Simulation summary

Compound & Space group & System & Theory & Remark & Result \\
\hline
Tl$_{3}$Ca & Pm$\bar{3}$m & (311) surface, 5.7-Å-thick slab & HSE06 & doubtful & mean density of states in a window of roughly ±0.2 eV centred on E$_{F}$ 0.380 states/eV per atom \\
Ta4Mo3Ir & Pmmm & Hf substituting for Ta (next to 4 Ir and 4 Mo), 12.5% Hf & r2SCAN & - & a 3.228 Å; lattice constant b 4.534 Å; c 9.088 Å; average of the 8 shortest interatomic distances from the doping site 2.783 Å; volume change per atom 0.902 % \\
Zn3Mo2O9 & P21/m & Ti substituting for Mo (site 2 of 2), 1 in 4 & r2SCAN & doubtful & total magnetic moment per cell 2 Bohr magnetons \\
h-GaTe & - & Cl incorporated on the Ga sublattice (ClGa), 1 of 16 replaced & HSE06+D3(BJ) & - & substitution energy 1.31 eV \\
Hf3Ta4NbC8 & Cm & neutral Nb-on-Hf antisite (site 2 of 3), 48-atom cell, from the pure elements & MACE-MPA-0 (machine-learned potential) & - & ΔE$_{f}$ 1.05 eV \\
YMnCo$_{4}$ & F$\bar{4}$3m & neutral cobalt-on-yttrium antisite (CoY), 24-atom cell, from the pure elements & HSE06 & doubtful: it includes the strain energy of another functional's geometry & ΔE$_{f}$ -0.32 eV \\
NiCo$_{3}$P$_{4}$ & Pm & - & HSE06 & - & mean density of states in a window of roughly ±0.4 eV centred on E$_{F}$ 0.322 states/eV per atom \\
CdCa$_{2}$AsSb & Cmc2$_{1}$ & (100) surface, 8.8-Å-thick slab & BLYP & - & VBM depth below vacuum 3.45 eV \\
KMnVF6 & P312 & (11-20) surface, 5.5 Å film & WC & - & total magnetic moment per atom 0.78 μB/atom \\
CoMoAs2 & P63/mmc & - & PBEsol & - & mean density of states in a window of roughly ±0.2 eV centred on E$_{F}$ 0.502 states/eV per atom; Voigt–Reuss–Hill shear modulus 102.7 GPa; VRH-averaged elastic modulus E 262.0 GPa; elastic stiffness constant C$_{11}$ 281.9 GPa; elastic stiffness constant C$_{12}$ 132.9 GPa; elastic stiffness constant C$_{13}$ 145.1 GPa \\
LaIrSbO6 & P312 & - & HSEsol & - & total magnetic moment per atom 0.11 μB/atom \\
La2YPt2 & P4/mbm & neutral O interstitial, 30-atom cell, from the pure elements & MACE-MPA-0 (machine-learned potential) & - & ΔE$_{f}$ -5.53 eV \\
Ba2Al & C2/m & - & r²SCAN+rVV10 & - & mean density of states in a window of roughly ±0.2 eV centred on E$_{F}$ 1.222 states/eV per atom \\
Al$_{4}$Pd$_{3}$Y$_{2}$Mg & P$\bar{4}$m2 & neutral Y-on-Mg antisite (YMg), supercell size: 40 atoms & r2SCAN & - & mean density of states in a window of roughly ±0.4 eV centred on E$_{F}$ 0.545 states/eV per atom \\
Ga$_{2}$Zn$_{2}$Cu$_{7}$ & Imm2 & (010) surface, 10.8-Å-thick slab & PBEsol & - & calculated band gap 0.00 eV \\
InTi$_{4}$GeC$_{2}$ & P$\bar{6}$m2 & (11$\bar{2}$0) surface, 4.6-Å-thick slab & PBEsol & - & vacuum work function 3.64 eV \\